HSE03 predicts that triclinic Ba₈AuN₂ [No. 2] has a DOS within ~0.4 eV of E_F of 0.775 states/eV per atom.
LAK gives a neutral missing Ti atom (site 2 of 2) in hexagonal Ti₆GaSi [No. 187] (cell size N_atoms = 24) a DOS within ~0.4 eV of E_F of 0.908 states/eV per atom.
r2SCAN gives cubic TiRhCuSn(110) [No. 216] (6.6 Å thick film) a specific surface energy of 1.48 J/m^2.
PBEsol predicts that a neutral missing Li atom in monoclinic K₃LiIrO₄ [No. 15] (cell size N_atoms = 36) (remark: doubtful) has a calculated largest energy gap near the Fermi level of 0.208 eV.
HISS predicts that N substituting for C (next to 5 Ti and 1 V) in Ti2VC3 [I4/mmm] (16.7% N) has a DOS within ~0.4 eV of E_F of 0.296 states/eV per atom.
r2SCAN gives tetragonal VRh₆Ga [No. 123] an a of 3.794 angstrom and a unit cell dimension c of 7.567 angstrom.
PET-MAD-S 1.6 (machine-learned potential) predicts that BaIr2In5 [Immm] has a formation energy of -0.44 eV per atom.
optB88-vdW gives a neutral missing Pt atom (next to 3 Ca and 6 Ge) in trigonal CaPtGe [No. 157] (cell size N_atoms = 27) a DOS within ~0.4 eV of E_F of 0.553 states/eV per atom.